With HSE, we obtain for a fluorine dopant on a carbon site next to antisite carbon on the silicon sublattice (F_C–C_Si) in 4H-silicon carbide (4H polytype, charge 0, spin 1/2, on the hexagonal site of Si and the quasi-cubic site of C, about Cs symmetry, nucleus: Si with 4 C at 1.87 to 2.00 Å, 3.22 Å from the atom with the most spin) a net spin on the atom (in its Voronoi cell) of 0.040 electrons, a net s spin on the atom (in its PAW sphere) of 0.008 electrons, a net p spin on the atom (in its PAW sphere) of 0.021 electrons and a net d spin on the atom (in its PAW sphere) of 0.001 electrons.
Calculations on a silicon dopant on a hafnium site next to a carbon dopant on an oxygen site (Si_Hf–C_O) in HfO2 (hafnium oxide) [Pca21] (charge +1, spin 1/2, on the O site with 4 Hf at a mean 2.18 Å, about C1 symmetry, nucleus: Hf with 7 O at 2.03 to 2.27 Å, 3.47 Å from the atom with the most spin) with r2SCAN on HSE06 geometries (remark: the electron may be partly the host's own) yield a net spin on the atom (in its Voronoi cell) of 0.011 electrons.
With HSE, we obtain for O on P's site next to Te on P's site in zinc-blende GaP [F-43m] (charge +1, spin 1/2, about C1 symmetry, nucleus: Te with 4 Ga at 2.63 to 2.67 Å, part of the defect, 4.43 Å from the atom with the most spin) (remark: this charge is never the stable one) a net spin on the atom (in its Voronoi cell) of 0.010 electrons, a net p spin on the atom (in its PAW sphere) of 0.004 electrons and a net d spin on the atom (in its PAW sphere) of 0.002 electrons.
Calculations on Mg on Zr's site next to Nb on Zr's site in monoclinic ZrO2 [P21/c] (charge -2, spin 1/2, about C1 symmetry, nucleus: O with 3 Zr at 2.13 to 2.27 Å and 1 Nb at 2.19 Å, 2.19 Å from the atom with the most spin) with r2SCAN on HSE06 geometries yield a net spin on the atom (in its Voronoi cell) of 0.029 electrons.